According to DFT-PBE, ruthenium cobalt nickel silicide (RuCo₂NiSi₈) (space group No. 65) (-1% isotropic strain within the (001) plane) has a density of states within about 0.4 eV of the Fermi level of 0.327 states/eV per atom.

At the DFT-PBE level, niobium vanadium oxide (Nb₃VO₈) (space group No. 21) shows a density of states within about 0.4 eV of the Fermi level of 0.287 states/eV per atom, a spin polarisation near the Fermi level of -18.67 % and a largest spin moment on one atom of 1.245 μB.

At the vdW-DF-cx level, chromium silver telluride (Cr₂AgTe₄) (space group No. 227) shows a density of states within about 0.4 eV of the Fermi level of 0.323 states/eV per atom, a spin polarisation near the Fermi level of 37.59 % and a largest spin moment on one atom of 2.909 μB.

According to rSCAN, ordered Sn₁.₅Ge₀.₅C (space group No. 8) has a density of states within about 0.4 eV of the Fermi level of 0.092 states/eV per atom.

At the TPSS level, Al3B3N5P (space group P3m1) shows a density of states within about 0.4 eV of the Fermi level of 0.062 states/eV per atom.

At the PW91 level, ordered W₀.₅Mo₁.₅N (space group No. 8) (ε_biax = -4.5% in the (001) plane, all other strains zero) shows a density of states within about 0.4 eV of the Fermi level of 0.573 states/eV per atom.

At the DFT-PBEsol level, intermetallic AgCu₂Al (space group No. 156) (pressurized to 2.5 GPa) (remark: doubtful) shows a density of states within about 0.4 eV of the Fermi level of 0.259 states/eV per atom.

At the r2SCAN+D3(BJ) level, In₄Ga₂As₃Sb₃ (space group No. 38) (pressurized to 3 GPa) shows a density of states within about 0.4 eV of the Fermi level of 0.268 states/eV per atom.

At the DFT-r2SCAN level, hafnium cobalt nickel silicide (HfCoNiSi₂) (space group No. 131) shows a density of states within about 0.4 eV of the Fermi level of 0.406 states/eV per atom, a spin polarisation near the Fermi level of 7.07 % and a largest spin moment on one atom of 0.883 μB.

At the DFT-PBE level, ordered Zr₀.₅Ti₀.₅Si₂ (space group No. 12) shows a density of states within about 0.4 eV of the Fermi level of 0.270 states/eV per atom.

At the DFT (LDA) level, SbB₇N₈ (space group No. 187) shows a density of states within about 0.4 eV of the Fermi level of 0.111 states/eV per atom.

According to DFT-r2SCAN, thallium lithium titanium oxide (TlLiTi₄O₈) (space group No. 216) has a density of states within about 0.4 eV of the Fermi level of 0.327 states/eV per atom, a spin polarisation near the Fermi level of 53.38 % and a largest spin moment on one atom of 0.437 μB.

According to DFT-PBEsol, VSn4S9Se (space group P3m1) (+2.4% biaxial strain in the (0001) plane, other dimensions held) has a density of states within about 0.4 eV of the Fermi level of 0.221 states/eV per atom, a spin polarisation near the Fermi level of 75.15 % and a largest spin moment on one atom of 1.310 μB.

At the DFT-PBE level, hafnium tungsten titanium carbide (HfW₂Ti₅C₈) (space group No. 12) (applied [010]–[001] shear of +1.12%) shows a density of states within about 0.4 eV of the Fermi level of 0.277 states/eV per atom, an energy relative to the unstrained cell of 0.847 meV/atom and a shear stress of 2.296 GPa.

According to DFT (LDA), cubic CuRh₂O₄ (remark: doubtful) has a density of states within about 0.4 eV of the Fermi level of 0.657 states/eV per atom and a spin polarisation near the Fermi level of -6.60 %.

According to DFT-PBE, C14 TiMn₂ (-1.5% [11̄00] uniaxial strain) has a density of states within about 0.4 eV of the Fermi level of 1.259 states/eV per atom.

At the DFT-PBEsol level, Co6TiSiGe5 (space group P6mm) (-0.75% uniaxial strain along [0001]) shows a density of states within about 0.4 eV of the Fermi level of 0.743 states/eV per atom, a spin polarisation near the Fermi level of -0.22 %, a largest spin moment on one atom of 0.062 μB, an energy relative to the unstrained cell of 0.862 meV/atom and a uniaxial stress, positive in tension of -2.761 GPa.

At the DFT (LDA) level, gold manganese sulfide (AuMnS₂) (space group No. 166) shows a density of states within about 0.4 eV of the Fermi level of 0.386 states/eV per atom and a largest spin moment on one atom of 1.900 μB.

According to WC, magnesium manganese sulfide (MgMn₄S₆) (space group No. 148) has a density of states within about 0.4 eV of the Fermi level of 0.568 states/eV per atom, a spin polarisation near the Fermi level of -2.19 % and a largest spin moment on one atom of 3.152 μB.

According to DFT (LDA), CaCdZn10 (space group P6/mmm) (+3.6% uniaxial strain along [11-20], other dimensions held) has a density of states within about 0.4 eV of the Fermi level of 0.350 states/eV per atom.

At the DFT-PBEsol level, titanium vanadium molybdenum nitride (TiVMo₂N₄) (space group No. 187) shows a density of states within about 0.4 eV of the Fermi level of 0.377 states/eV per atom.

At the DFT (LDA) level, γ′-Co₄N (NM calculation) shows a density of states within about 0.4 eV of the Fermi level of 2.203 states/eV per atom.

According to rev-vdW-DF2, Cu₃S₂Se (space group No. 187) (-2.4% [0001] uniaxial strain) has a density of states within about 0.4 eV of the Fermi level of 0.321 states/eV per atom.

At the rVV10 level, Y₂Ge₂Te₅ (space group No. 156) (36% unlike-species pairs, P3m1 ordering) shows a density of states within about 0.4 eV of the Fermi level of 0.226 states/eV per atom and an energy relative to the P-3m1 order with 29% unlike pairs of 12.55 meV/atom.